First-principles data

| crystal | system | theory | remark | result |
|---|---|---|---|---|
| clean silicon (001) 2×1 surface with SB steps of the rebonded type | reaction GeCl2(g) → GeCl2* (addition to dangling bonds; the Ge atom bridges the two sites) at the two atoms of the upper terrace's last dimer (bare Si and bare Si), surface cell area 4.73 nm² | r2SCAN+rVV10 | this method missed its lab check on barriers; a lower path may exist; a structure isn't fully relaxed; other bonds change too; the steps were kept buckled, though a level form with spins is lower in some methods | reaction barrier referenced to the starting point of the path 0.72 eV |
| Al(111) with a terrace Cl density of 3.6 per nm² | etch step *AlCl2 + *Cl → AlCl3(g) (the Al is an adatom, and takes Cl from the terrace), surface unit cell of 1.10 nm² | rev-vdW-DF2//r2SCAN+rVV10 | not checked against measurements | forward activation energy 0.07 eV; effective barrier including desorption, defined as the largest rise from any state to a later state 1.26 eV |
| β-Si3N4(0001) with 6.0 OH and 6.0 NH per nm² | etch step (*N)2(*NH)SiF + HCl(g) → (*N)(*NH)SiClF + *NH (HCl breaking the Si-N back bond (to *N)), 1.50 nm² cell | rev-vdW-DF2//r2SCAN+rVV10 | r2SCAN+rVV10 missed its lab check on barriers; the surface is metastable, as it has a lower form | activation energy Ea with respect to the adsorbed reactant state 1.55 eV; ΔETS vs. isolated reactants 1.27 eV; reverse barrier from an intermediate 0.14 eV; Ea,overall (largest value of later-state energy minus earlier-state energy) 1.55 eV |
| GaF₃(011̄2), fivefold site | ligand transfer F* + SiCl4 → Cl* + SiFCl3, which hands Cl to a top Ga atom (originally bonded to 5 F), surface unit cell of 2.01 nm² | ωB97M-V//r2SCAN+rVV10 | r2SCAN+rVV10 missed its lab check on barriers | energy barrier from the adsorbed state 0.34 eV; ΔETS (relative to the separated reactants) -0.35 eV; energy barrier of the back reaction from the adsorbed products 0.77 eV; effective barrier including desorption, defined as the largest rise from any state to a later state 0.52 eV |
| adsorbate-free GaN(101̄0) | etch step NF3(g) → 3 F (each on 1 Ga) + N (on 1 N), which frees N2 (NF3 breaking its N-F bond), 0.99 nm² supercell | rev-vdW-DF2//r2SCAN+rVV10 | not checked against measurements | activation energy Ea with respect to the adsorbed reactant state 0.04 eV; ΔETS vs. isolated reactants -0.24 eV; Ea,rev 7.39 eV; Ea,overall (largest value of later-state energy minus earlier-state energy) 0.04 eV |
| hydroxylated (101) surface of α-cristobalite SiO₂, 4.9 OH nm⁻², all single silanols | reaction O-SiH2I* + O3 → O-SiHI(OOOH)* (oxidant's insertion; following O-H* + SiH2I2 → O-SiH2I* + HI; the grafted Si is bonded to one O of the surface), surface cell area 1.63 nm² | rev-vdW-DF2//r2SCAN+rVV10 | not checked against measurements; its electronic state is in doubt; one determinant describes ozone poorly | energy barrier measured from the adsorbed state 0.34 eV; energy of the transition state above the separated reactants -0.06 eV; Ea,rev 3.39 eV; overall kinetic barrier (largest cumulative energy climb between any state and a later one) 0.34 eV |
| AlN(101̄0) fully covered by NH₂ on the top Al sites and H on the top N sites, one per site | reaction N-H* + Sn(NMe2)4 → N-Sn(NMe2)3* + HNMe2 (first ligand exchange), surface cell area 0.93 nm² | ωB97M-V//r2SCAN+rVV10 | r2SCAN+rVV10 missed its lab check on barriers; a higher saddle may lie on the way; a lower path may exist; crowded by its periodic images | energy barrier measured from the adsorbed state 1.01 eV; energy of the transition state above the separated reactants 0.07 eV; reverse barrier height with respect to the products in their adsorbed state 0.73 eV; energetic span of the reaction path, desorption included (largest rise from any state to a later one) 1.01 eV |
| Cl-terminated Ge(001)-(2×1) | reaction GeH4(g) + Cl* → H* + GeH3Cl(g) (exchange with a surface group; the two bonds swap partners) at a surface Ge atom, surface cell area 2.56 nm² | RPBE//r2SCAN+rVV10 | not checked against measurements | energy barrier measured from the adsorbed state 1.67 eV; energy of the transition state above the separated reactants 1.87 eV; reverse barrier height with respect to the products in their adsorbed state 1.25 eV; energetic span of the reaction path, desorption included (largest rise from any state to a later one) 1.87 eV |